First-principles data

[DFT (r2SCAN)] titanium rhenium platinum nitride Ti13Re3Pt16N6 (Pm-3m), (110) face: γ_surf = 2.30 J/m²
[r2SCAN+rVV10] lithium indium iodide LiInI2 (I-42d), (103) face (remark: perhaps lowered by a distortion): γ_surf = 0.17 J/m²
[DFT (r2SCAN)] Sc3Ti2B4N3(10-10) slab (P6_3mc): γ_surf = 2.87 J/m²
[DFT (r2SCAN)] scandium ruthenium telluride Sc2RuTe2 (I-42d), (001) face: γ_surf = 0.85 J/m²